| formula | symmetry | method | remark | result |
|---|---|---|---|---|
| Mg3Bi | P63/mmc, no. 194 | DFT-r2SCAN | - | average volume per atom 24.1 Å³/atom |
| SnP | I4mm | DFT-r2SCAN | - | B_0 66 GPa |
| Rb2Np2SnSe6 | C2/m | r2SCAN+rVV10 | - | Rb 4p orbital occupancy per atom 6.0; mean energy of the filled rubidium 4p states measured from the valence band edge -11.05 eV; Np 6d orbital occupancy per atom 2.3; Np 5f orbital occupancy per atom 3.9; mean energy of the filled neptunium 5f states measured from the valence band edge -1.17 eV; Sn 5s orbital occupancy per atom 1.9 |
| Ca3Rh4Sb4 | Immm | DFT-r2SCAN | - | λ at the reflectance dip 530 nm; reflectivity at the dip wavelength 44 % |
| BaAuSF | Cmme, no. 67 | r2SCAN shifted to the HSE06 gap | - | calculated optical absorption onset relative to E_g 0.04 eV; lowest photon energy with direct absorption coefficient α_dir ≥ 10 μm⁻¹ 3.51 eV; linear absorption coefficient (direct transitions, 589 nm) 0.00 per μm; theoretical maximum power conversion efficiency of a 0.5 μm thick solar cell from direct absorption 14.0 % |
| Nb3Mn8Rh | P3m1, no. 156 | DFT-r2SCAN | - | resistivity–mean free path product along the worst axis 59.5 ×10⁻¹⁶ Ω m² |
| CaOBr2 | Cm, no. 8 | DFT-r2SCAN | - | O 2p orbital occupancy per atom 4.9; mean energy of the filled oxygen 2p states measured from the valence band edge -2.94 eV; Br 4p orbital occupancy per atom 5.2; mean energy of the filled bromine 4p states measured from the valence band edge -1.82 eV |
| C7H5F2NO | P21, no. 4 | DFT-HSE06 | - | calculated lowest direct bandgap 5.00 eV; calculated E_g (with SOC) 4.80 eV |
| Y3Ag3HfSe8 | R-3m, no. 166 | r2SCAN+rVV10 shifted to the HSE06 gap | - | refractive index in the long-wavelength limit 2.72; electronic dielectric constant 7.42; n(589 nm) 3.02; optical birefringence (λ → ∞) 0.113; birefringence (λ = 589 nm) 0.181; lowest photon energy with direct absorption coefficient α_dir ≥ 1 μm⁻¹ 2.53 eV |
| Pd4PtCu7 | P-3m1, no. 164 | DFT-r2SCAN | - | nearest-neighbour Cu–Cu distance 2.49 Å; d_NN(Pd–Cu) 2.63 Å; d_NN(Pt–Cu) 2.65 Å |
| BiMg2O4 | C2/m, no. 12 | DFT-r2SCAN | metallic, and in good metals electrons carry most of the heat | B/G ratio 2.27; longitudinal elastic wave velocity (v_l) 5.85 km/s; shear wave velocity 3.08 km/s; average elastic wave velocity v_m 3.44 km/s; Debye temperature 423 K; minimum lattice thermal conductivity 1.1 W/mK |
| Fr2NpBr6 | Fm-3m | r2SCAN+U | - | average Bader volume per Fr atom 45.1 Å^3; average Bader volume per Np atom 19.3 Å^3; average Bader volume per Br atom 41.5 Å^3 |
| CdV2O2F8 | P-1, no. 2 | DFT-HSE06 | - | calculated lowest direct bandgap 5.26 eV; calculated E_g (with SOC) 5.26 eV |
| K2CeBr2Cl4 | C2/m | r2SCAN+rVV10 shifted to the HSE06 gap | - | n_b(589 nm) 1.84; refractive index (589 nm, 7° from c) 1.85; principal refractive index at 589 nm (axis close to the bc-plane normal) 1.94 |
| antiperovskite Sm3AlC | - | DFT-r2SCAN | - | plasma energy ħω_p 1.28 eV; r.m.s. Fermi speed 2.56 ×10⁵ m/s; ρλ 81.3 ×10⁻¹⁶ Ω m² |
| PrCdTl | P63/mmc, no. 194 | DFT-r2SCAN | metallic, and in good metals electrons carry most of the heat | B/G ratio 1.67; longitudinal elastic wave velocity (v_l) 3.35 km/s; shear wave velocity 1.93 km/s; average elastic wave velocity v_m 2.15 km/s; Debye temperature 212 K; minimum lattice thermal conductivity 0.44 W/mK |
| NbRh2 | Cmmm | DFT-r2SCAN | - | Nb-site V_zz -1.48 ×10²¹ V/m²; quadrupole asymmetry parameter for niobium 0.87; modulus of the niobium nuclear quadrupole coupling e²Qq/h 11.5 MHz; highest Nb NQR frequency 1.79 MHz |
| CeHfTi2O8 | I-4, no. 82 | r2SCAN shifted to the HSE06 gap | - | refractive index in the long-wavelength limit 2.28; electronic dielectric constant 5.19; n(589 nm) 2.37; optical birefringence (λ → ∞) 0.101; birefringence (λ = 589 nm) 0.110; Abbe number V_d 18 |
| YCu4Au8 | I4/mmm | DFT-r2SCAN | - | formation energy per atom -0.28 eV per atom |
| Sr2MgZn | P4/mmm, no. 123 | DFT-r2SCAN | - | plasma energy ħω_p 4.29 eV; r.m.s. Fermi speed 5.58 ×10⁵ m/s; ρλ 16.4 ×10⁻¹⁶ Ω m²; min. plasma freq. 4.16 eV; ħω_p (max) 4.36 eV; ρλ product along the best axis 16.2 ×10⁻¹⁶ Ω m² |
| BeP2 | C2/c | DFT-HSE06 | - | calculated band-gap energy 1.55 eV |
| SrPd2Bi | R-3m, no. 166 | r2SCAN+rVV10 | - | unscreened intraband plasma energy 4.57 eV; minimum Drude plasma frequency over polarization directions 1.96 eV; lowest plasmon energy 10.37 eV; Q_LSP (−ε′/ε″) at 633 nm 0.41; opaque-surface solar absorptance α_sol 47 %; T_lum (film thickness 10 nm) 48 % |
| CuTaO3F | P-1 | DFT-r2SCAN | - | energy separation to the next valence band of the same spin 0.07 eV |
| CaCuScSeS2 | Cmcm, no. 63 | DFT-r2SCAN | - | energy offset between the first and second valence bands 0.00 eV |
| MgIn | Pmma, no. 51 | DFT-r2SCAN | - | average Bader volume per Mg atom 8.2 Å^3; average Bader volume per In atom 37.5 Å^3 |
| La2Ga3Al | Fmmm, no. 69 | DFT-r2SCAN | - | C44 55.4 GPa; C55 62.3 GPa; C66 55.6 GPa |
| CoZn3 | I4/mmm | DFT-r2SCAN | - | formation energy per atom -0.03 eV per atom |
| Mn3Co | I4/mmm | DFT-r2SCAN | - | magnetization M 1.22 μB/atom |
| MgRuZn4 | Immm, no. 71 | DFT-r2SCAN | - | average Bader volume per Mg atom 5.5 Å^3; average Bader volume per Ru atom 20.1 Å^3; average Bader volume per Zn atom 14.9 Å^3 |
| RhAuBi4 | P4/mmm, no. 123 | r2SCAN+rVV10 | - | d_NN(Rh–Bi) 2.90 Å; d_NN(Au–Bi) 3.01 Å |
| C16H13ClO3S | P-1, no. 2 | r2SCAN+rVV10 | - | E above hull 230 meV per atom; cohesive energy 5.06 eV per atom; ρ 1.53 g/cm^3 |
| LuAgTe2 | P-3m1 | r2SCAN+rVV10 | - | formation energy per atom -0.99 eV per atom |